{"formula": "amorphous InGaZnO4 of low density (4.75 g/cm³)", "case": "O atom (bonded to 2 Ga and 1 Zn at 1.82 to 2.10 Å), defect-free, quenched sample 4", "xc": "HSE06 on r²SCAN geometries", "remark": "such values missed their lab check; a learned potential made the glass", "C_Q (e²qQ/h) of ¹⁷O [MHz]": 5.60}